Computed values

According to MACE-MPA-0 (machine-learned potential), In3P2Sb (I-4m2) has a lowest Γ-point phonon frequency excluding acoustic modes (imaginary reported as negative) of 51.43 cm^-1.
At the LDA level, Zr5SiN8 (R-3m) (at 10 GPa) shows a computed bandgap energy of 0.48 eV.
According to r²SCAN, ordered Ta0.5Nb0.5W (F-43m) (at 3 GPa) has a N(E) within ~0.2 eV of EF of 0.678 states/eV per atom and a mean Fermi speed of 6.983 10⁵ m/s.
According to PBEsol, RuTiV2O8 (Cm) has a N(E) within ~0.4 eV of EF of 0.289 states/eV per atom, a near-EF spin polarization of 23.04 % and a largest single-site spin moment (m_max) of 0.194 Bohr magnetons.
At the HSE06 level, a sheet of ScBiSe2Te (remark: doubtful) shows a VBM depth below vacuum of 6.69 eV.
At the PBEsol level, HfWN2 (P-6m2) shows a formation enthalpy of -1.10 eV atom⁻¹.
According to B3LYP, O3-type sodium chromium disulfide (R-3m) (-2% isotropic strain within the (0001) plane) has a magnetic moment of 0.75 μ_B/atom.
According to B3LYP, Cs2AuInBr6 (Fm-3m) (remark: doubtful: the k-mesh, or the interpolation on it, may be too coarse) has a computed bandgap energy of 0.58 eV.